crystal; space group; case; theory; remark; result
GaIr2YCa; No. 5; neutral antisite Ca on the Y sublattice, 35-atom cell, from the pure elements; PBEsol; -; formation energy E_f 0.78 eV
Y5SiTe5; No. 12; -; MACE-MPA-0 (machine-learned potential); -; bulk modulus 47 GPa
Mo2TiWTe8; No. 187; -; r2SCAN+rVV10; -; "a-axis lattice constant 3.586 Å; c 28.21 Å"
LiZrPtGa; F-43m; neutral Zr vacancy, 32-atom cell, from the pure elements; SCAN; doubtful: it includes the strain energy of another functional's geometry; formation energy E_f 2.29 eV